The (010) face of orthorhombic La-Ru-Sn compound La$_5$RuSn$_2$ in Pbam (6.2-Å-thick slab) was studied in r2SCAN+D3(BJ)+SOC, where its work function equals 2.80 eV.
A Fe$_{\mathrm{Cu}}$ center in infinite-layer SrCuO$_2$ in P4/mmm (1/8 substitution) was studied in HSE06 (remark: doubtful: the cells may be in different spin or electronic states, so their differences needn't come from the stated change), where its density of states within about 0.4 eV of the Fermi level equals 0.021 states/eV per atom.
A V$_{\mathrm{W}}^{×}$ center in cubic Ti-W-Al compound Ti$_2$WAl in Fm$\bar{3}$m (32-atom host supercell) was studied in r2SCAN+SOC (remark: doubtful: the average over energy may be far from the value at the Fermi level itself, and can even change the other way), where its density of states within about 0.4 eV of the Fermi level equals 0.647 states/eV per atom.
A Sc$_{\mathrm{Al}}^{×}$ center in rhombohedral Sc-Ag-Zn-Al compound Sc$_4$AgZn$_2$Al in R$\bar{3}$m (32-atom host supercell) was studied in HSE06, where its density of states within about 0.4 eV of the Fermi level equals 0.602 states/eV per atom.